Calculated properties

Formula	Space group	Theory	Result
CdVAsO6	Cm	a learned potential, which relaxed it where DFT didn't	MLIP-optimized volume 13.04 Å3/atom
V₂OI₂	I4/mmm	a learned potential, which relaxed it where DFT didn't	MLIP-optimized volume 23.19 Å3/atom; formation energy ΔEf predicted by a machine-learned interatomic potential (MLIP) for its own relaxed structure -1.084 eV atom⁻¹; energy above the convex hull after relaxation with a machine-learned potential alone 223 meV per atom
RbRu₄As₃Se	I4/mmm	the learned potential PET-MAD, at its own relaxed structure and not DFT's	MLIP-optimized volume 22.30 Å3/atom; formation energy ΔEf predicted by a machine-learned interatomic potential (MLIP) for its own relaxed structure -0.343 eV atom⁻¹; energy above the convex hull after relaxation with a machine-learned potential alone 135 meV per atom
Li₄PbO₄	P4̄3m	a learned potential, which relaxed it where DFT didn't	MLIP-optimized volume 10.47 Å3/atom; formation energy ΔEf predicted by a machine-learned interatomic potential (MLIP) for its own relaxed structure -1.761 eV atom⁻¹; energy above the convex hull after relaxation with a machine-learned potential alone 47 meV per atom
NaLiMnO₃	P1̄	the learned potential PET-OMATPES, at its own relaxed structure and not DFT's	MLIP-optimized volume 10.81 Å3/atom; formation energy ΔEf predicted by a machine-learned interatomic potential (MLIP) for its own relaxed structure -2.014 eV atom⁻¹; energy above the convex hull after relaxation with a machine-learned potential alone 129 meV per atom
MgV₂N₄	P3̄m1	a learned potential, which relaxed it where DFT didn't	MLIP-optimized volume 11.07 Å3/atom; formation energy ΔEf predicted by a machine-learned interatomic potential (MLIP) for its own relaxed structure -0.643 eV atom⁻¹; energy above the convex hull after relaxation with a machine-learned potential alone 294 meV per atom
Al2Se3	Pnma	a learned potential, which relaxed it where DFT didn't	MLIP-optimized volume 25.34 Å3/atom; formation energy ΔEf predicted by a machine-learned interatomic potential (MLIP) for its own relaxed structure -1.030 eV atom⁻¹; energy above the convex hull after relaxation with a machine-learned potential alone 32 meV per atom
CaAl₂O₄	P2₁/m	the learned potential PET-MAD, at its own relaxed structure and not DFT's	MLIP-optimized volume 10.78 Å3/atom; formation energy ΔEf predicted by a machine-learned interatomic potential (MLIP) for its own relaxed structure -3.310 eV atom⁻¹; energy above the convex hull after relaxation with a machine-learned potential alone 12 meV per atom
Li₂V₈O₅N₅	P3m1	the learned potential PET-OMATPES, at its own relaxed structure and not DFT's	MLIP-optimized volume 8.40 Å3/atom; formation energy ΔEf predicted by a machine-learned interatomic potential (MLIP) for its own relaxed structure -1.872 eV atom⁻¹; energy above the convex hull after relaxation with a machine-learned potential alone 44 meV per atom
IrBC₃N₃	C2/m	a learned potential, which relaxed it where DFT didn't	MLIP-optimized volume 13.05 Å3/atom; formation energy ΔEf predicted by a machine-learned interatomic potential (MLIP) for its own relaxed structure 0.199 eV atom⁻¹; energy above the convex hull after relaxation with a machine-learned potential alone 543 meV per atom
KYSn	Pnma	a learned potential, which relaxed it where DFT didn't	MLIP-optimized volume 34.51 Å3/atom; formation energy ΔEf predicted by a machine-learned interatomic potential (MLIP) for its own relaxed structure -0.423 eV atom⁻¹; energy above the convex hull after relaxation with a machine-learned potential alone 166 meV per atom
Na₂V₄O₉	P4̄	a learned potential, which relaxed it where DFT didn't	MLIP-optimized volume 15.01 Å3/atom; formation energy ΔEf predicted by a machine-learned interatomic potential (MLIP) for its own relaxed structure -2.436 eV atom⁻¹; energy above the convex hull after relaxation with a machine-learned potential alone 42 meV per atom
LiBaBe₃N₃	Cmme	a learned potential, which relaxed it where DFT didn't	MLIP-optimized volume 13.98 Å3/atom; formation energy ΔEf predicted by a machine-learned interatomic potential (MLIP) for its own relaxed structure -0.903 eV atom⁻¹; energy above the convex hull after relaxation with a machine-learned potential alone 177 meV per atom